Calculated properties

When vacancy-assisted diffusion of substitutional niobium on zirconium sites in monoclinic zirconia (path: the lowest for long-range travel along one line, charge -3) is calculated with HSE (remark: a rival form or path lies close; not checked against measurements), the ΔVm (> 0 if the migration barrier rises under compression) is 5.5 Å³, the biaxial strain sensitivity of the activation energy for migration, (001) plane, tension positive is 24 meV/% and the strain derivative of the migration barrier for uniaxial stress along [100] (tensile strain positive) is -65 meV/%.
We ran rev-vdW-DF2 on the band of the symmetric Ti-O stretch of O bonded to three Ti (the highest in wavenumber of 3 such; one mode per cell) on TiN(111), with a full layer of O in the places of the next N (computational cell 0.9 nm² in area) (remark: an idealized termination) and found that its average length of the bonds undergoing the stretching vibration is 1.963 Å.
We ran rev-vdW-DF2 on cyclo[CCHCHCHCH] adsorbed on Al-terminated Al3Ta(110) (remark: this method missed its lab check) and found that its E_form using CH4 gas and H2 gas as references is 5.75 eV.
We ran r2SCAN+rVV10 on the reaction O-H* + HfCp2Cl2 → O-Hf(C5H5)2Cl* + HCl (HfCp2Cl2 = dichlorobis(cyclopentadienyl)hafnium) on amorphous Al2O3 with 7.2 OH/nm² (1.11 nm² of surface per supercell) (remark: not checked against measurements; one patch of a glass that a learned potential made; the slab has a lower form) and found that its ΔE, separated reactants → adsorbed products is -0.90 eV, its overall reaction energy, separated reactants to separated products is -0.60 eV and its product desorption energy is 0.30 eV.
When an interstitial helium atom in wurtzite zinc oxide [P63mc] (lowest-energy structure on the migration pathway) is calculated with HSE (remark: not checked against measurements), the relaxation volume in charge state 0 is 3.2 Å³.
We ran rev-vdW-DF2//r2SCAN+rVV10 on the reaction Co* + 2 Htfac(g) → Co(tfac)2(g) + H2(g) (tfac = trifluoroacetylacetonate) at the added Co atom (originally bonded to 3 Co) on Co(0001) with one atom added on the surface (periodic surface cell, 1.31 nm² in area) (remark: not checked against measurements; another spin state is close in energy) and found that its ΔE_rxn per atom removed (overall reaction) is -0.01 eV.
We ran r2SCAN+rVV10//rev-vdW-DF2 on atomic H adsorbed on Al-terminated θ-CuAl2(001) precovered with 9.6 Cl per nm² (slab area 1.46 × 10⁻¹⁴ cm² per cell) (remark: the same calculation in rev-vdW-DF2 missed its lab check on clean surfaces; the surface itself rearranges; the layer has a lower arrangement that the search missed; may include a further rebuilding of the surface) and found that its ΔEf (vs. H2(g)) is -0.25 eV and its ΔΔE_ads vs. clean surface (positive = weaker binding) is -0.18 eV.
We ran r2SCAN+rVV10 on Y/Nb-codoped Hf0.5Zr0.5O2 in the antipolar Pbca phase, 12.5 cation% Y and 12.5 cation% Nb (no applied stress, one SQS realization with cell contents Hf12Zr12Y4Nb4O64) and found that its effective number of nearest neighbors of Nb is 6.5, its mean bond distance of Nb to its bonded neighbours is 2.048 Å, its effective number of nearest neighbors of O is 3.3 and its mean bond distance of O to its bonded neighbours is 2.134 Å.
We ran scalar-relativistic ωB97M-V on an isolated pair of neutral Sc and Xe atoms (lowest electronic state found, relative to the separate atoms) (remark: not checked against measurements) and found that its potential energy of interaction with the atoms 2 Å apart is 6.380 eV, its potential energy of interaction with the atoms 2.2 Å apart is 3.292 eV, its potential energy of interaction with the atoms 2.4 Å apart is 1.743 eV, its potential energy of interaction with the atoms 2.6 Å apart is 0.977 eV, its potential energy of interaction with the atoms 2.8 Å apart is 0.587 eV and its potential energy of interaction with the atoms 3 Å apart is 0.371 eV.
When the reaction Hf(MeCp)2Me(OMe) → Hf(MeCp)2(OMe)* + Me* (Hf(MeCp)2Me(OMe) = methoxo(methyl)bis(methylcyclopentadienyl)hafnium) at a full inhibitor layer of aniline (bound by aniline → C6H6N* + ½ H2; 5.4 per nm²), less one molecule per cell, on bare Cu(111) (1.48 nm² cell) is calculated with rev-vdW-DF2//r2SCAN+rVV10 (remark: not checked against measurements; a surface atom is drawn up, over an unknown barrier), the ΔE, separated reactants → adsorbed products is 1.43 eV.
When substitutional Ru at a top-layer Si site of the Si-terminated TaSi2(10-12) surface (Ru does not stay on-site when relaxed) is calculated with RPBE on rescaled rev-vdW-DF2 geometries (remark: the same calculation in rev-vdW-DF2 missed its lab check on pure metals), the E_f(Ru_Si) with respect to solid Ru and Si is 1.66 eV and the E_seg (vs. equivalent site 4.2 Å deep, negative when this site is preferred) is 0.10 eV.
We ran PBE0-D3(BJ) on the gas-phase reaction In(NMe2)3 + NH3 → In(NH2)(NMe2)2 + HNMe2 and found that its transition-state imaginary wavenumber (magnitude) is 1257 1/cm, its breaking N-H bond length in the transition state is 1.266 Å, its breaking In-N bond length in the transition state is 2.208 Å, its dTS(N-H), forming bond is 1.348 Å and its dTS(In-N), forming bond is 2.240 Å.
When CpH(ads) on Ru(10-11) is calculated with rev-vdW-DF2 (remark: this method missed its lab check on binding energies; some starts fell apart, so it may be short-lived), the harmonic ΔG_ads at 200 °C, 10 Pa is -1.42 eV, the harmonic ΔG_ads at 300 °C, 10 Pa is -1.13 eV and the harmonic ΔG_ads at 400 °C, 10 Pa is -0.85 eV.
When an inhibitor layer of thiophene (bound by thiophene → C4H4S*) on pristine Mo(110) (1.54 nm² of surface per supercell) is calculated with RPBE//r2SCAN+rVV10 (remark: r2SCAN+rVV10 missed its lab check on layers' densities and losses), the reaction energy per molecule for raising the grafting density from 0 to 0.7 nm⁻² is -2.62 eV, the reaction energy per molecule for raising the grafting density from 0.7 to 1.3 nm⁻² is -2.57 eV and the reaction energy per molecule for raising the grafting density from 1.3 to 2 nm⁻² is -2.39 eV.
We ran HSE06 (relaxed in HSE06) on interstitial chlorine in amorphous indium gallium zinc oxide (In:Ga:Zn = 3:2:1) (at a site where it rests at charge -1 as a chloride ion, with Cl bonded to Ga at 2.41 Å, Zn at 2.63 Å, In at 2.68 Å, Fermi level at the conduction band minimum, against ½Cl2) (remark: a learned potential made the glass; not checked against measurements; one site in one model) and found that its formation energy of the defect in the -1 charge state is -0.75 eV.
When the gas-phase reaction CH3NHCH2CH2N(CH3)CH3 → CH3NHCH2CH2NCH3 + CH3 is calculated with a collision-limit estimate on r2SCAN-D4//PBE0-D3(BJ) with Lindemann falloff (remark: not checked against measurements), the log10 of the upper-bound rate coefficient in s⁻¹ (300 °C, 100 Pa N2 buffer gas) is -5.6.